rev-vdW-DF2 gives the reaction CH2CH* → CH2* + CH* on Hf/N-terminated HfN(100) (remark: not checked against measurements) a reaction energy (each species adsorbed separately) of 1.19 eV.
PBEsol ΔSCF on r²SCAN geometries predicts that a Ti atom (bonded to 5 N at 2.02 to 2.17 Å and 1 O at 2.18 Å; bonded to the added O; 4.2 Å into the electrode from the electrode's outer plane) at O on N's site (4.2 Å into the electrode from the electrode's outer plane) in a stack of monoclinic HfO2(010) between TiN(001) electrodes (remark: atoms' shifts narrowly missed their lab check; one small model of the interface; the stack has a lower, rebuilt form) has a core-level Ti 2p3/2 binding energy (from the Fermi level, calibrated to one measured line) of 455.47 eV, a core-level Ti 2p binding-energy shift (relative to the mean line inside the electrode without the defect) of -0.05 eV, an initial-state part of the Ti 2p shift (relative to the mean line inside the electrode without the defect) of 0.00 eV and a final-state (screening) part of the Ti 2p shift (relative to the mean line inside the electrode without the defect) of -0.05 eV.